First-principles data

According to PBEsol+D3, zinc-blende aluminum phosphide ([001] axis strained uniaxially by +1.5%) has a theoretical minimum vertical band gap of 3.107 eV. As measured, unstrained AlP (F-43m) has a smallest direct gap of 3.55 eV (300 K). At the PBE0@PBE level, Cd2BeSSe2 (Imm2) shows a theoretical minimum vertical band gap of 2.594 eV.